First-principles data

Within r²SCAN, Zr<sub>3</sub>C<sub>2</sub>P (P6<sub>3</sub>/mmc, #194) is found to have a phonon-limited resistivity at 300 K of 23.0 μΩ cm.

Within GGA-PBEsol, Ni<sub>2</sub>Nb (Immm, #71) is found to have a transverse speed of sound in a polycrystal of 2.707 km/s and an elastic Debye temperature of 389.6 K.